Calculated properties

Within DFT-LDA, a sheet of ZrPtSe4 (P2/m) (3 layers) (remark: doubtful: the cells may differ in a second way, such as a distortion that only some of them made, so their differences needn't come from the stated change) is found to have an ionisation energy of 5.4 eV.
A (001)-oriented surface of Si (silicon) (H-capped slab of thickness 8.2 Å) was studied in HSE06@PBE, where its ionisation energy equals 5.5 eV.
Within PBE+D3(BJ), a (10$\bar{1}$1)-oriented surface of ilmenite sodium antimonate (4.5 Å thick film) is found to have an ionisation energy of 6.4 eV.
A sheet of In2S3 (R-3m) (1 layer) was studied in HSE06 hybrid DFT, where its ionisation energy equals 7.5 eV.
Within MS2, a (001)-oriented surface of keatite (silicon dioxide) (9.1 Å thick film) is found to have an ionisation energy of 8.1 eV. In experiments on SiO2 (amorphous), the ionisation energy is 9.4 eV.
Within DFT-LDA, a sheet of YBiI6 (R3) (2 layers) is found to have an ionisation energy of 6.6 eV.
Within DFT (PBEsol), a (001)-oriented surface of B-tantala (10.7 Å thick film) is found to have an ionisation energy of 8.4 eV.
Within HSE06 hybrid DFT, a neutral vacancy on the Sb sublattice in a sheet of BiSbSeTe$_2$ (35-atom supercell) (remark: doubtful) is found to have an ionisation energy of 5.8 eV.
A (110)-oriented surface of NaTlGeF$_6$ (No. 216) (11.7 Å thick film) was studied in DFT-LDA, where its ionisation energy equals 7.9 eV.
A (11$\bar{2}$0)-oriented surface of Al$_3$PAsSb (No. 156) (6.2 Å thick film) was studied in DFT (PBE), where its ionisation energy equals 5.1 eV.
Within HSE06@PBE, a (110)-oriented surface of ZrGeTe$_4$ (No. 36) (11.5 Å thick film) is found to have an ionisation energy of 5.0 eV.
Within HSE06@PBE, a two-dimensional crystal of ZrSnSSe$_3$ (No. 8) (1-layer-thick film) is found to have an ionisation energy of 6.5 eV.
A (11$\bar{2}$0)-oriented surface of ordered Si$_{0.5}$Ge$_{0.25}$Sn$_{0.25}$ (No. 156) (H-capped slab of thickness 4.0 Å) was studied in DFT (PBE), where its ionisation energy equals 5.2 eV.
The (11-20) surface of In2GaP2As (P3m1) (4.1 Å film) was studied in DFT (PBEsol), where its ionisation energy equals 5.4 eV.
Within DFT-LDA, the (010) surface of Ga3AlN4 (Cm) (4.7 Å film) is found to have an ionisation energy of 5.8 eV.
Within HSE06@PBE, a (110)-oriented surface of 3C-silicon carbide (H-capped slab of thickness 15.5 Å) is found to have an ionisation energy of 5.7 eV.
Within HSE06 hybrid DFT, the (11-20) surface of Al3P2As (P3m1) (7.9 Å film) is found to have an ionisation energy of 6.1 eV.
Within vdW-DF2, a sheet of BAs (P-6m2) (4 layers) (remark: doubtful) is found to have an ionisation energy of 5.2 eV.
A (010)-oriented surface of indium gallium phosphide InGa$_2$P$_3$ (No. 44) (5.9 Å thick film) was studied in optB88-vdW, where its ionisation energy equals 5.4 eV.
Within PBE+D3(BJ), a two-dimensional crystal of BiSbS$_3$ (No. 8) (1-layer-thick film) is found to have an ionisation energy of 6.2 eV.
Within DFT (PBE), a (100)-oriented surface of tantalum niobium oxide TaNbO$_5$ (No. 31) (7.7 Å thick film) is found to have an ionisation energy of 6.5 eV.
A (100) film of HfO2 (about 12 Å thick, with Se for the outermost O) was studied in HSE06@PBE, where its ionisation energy equals 5.7 eV.
Within DFT-LDA, a (010)-oriented surface of arsenopyrite (iron sulfarsenide) (5.6 Å thick film) (remark: doubtful) is found to have an ionisation energy of 5.1 eV.
A (001)-oriented surface of orthorhombic lead(II) fluoride (11.5 Å thick film) was studied in r2SCAN meta-GGA, where its ionisation energy equals 6.6 eV.